{"compound": "CaCo4O5", "space_group": "#4", "method": "r²SCAN+U", "cell volume per atom [A^3/atom]": 12.8}
{"compound": "CaBi2I4", "space_group": "#11", "method": "r²SCAN+rVV10", "cell volume per atom [A^3/atom]": 41.3}
{"compound": "La2Au3Al5", "space_group": "#72", "method": "DFT-PBEsol", "cell volume per atom [A^3/atom]": 20.3}
{"compound": "UON", "space_group": "Pnma", "method": "DFT-r2SCAN", "cell volume per atom [A^3/atom]": 12.1}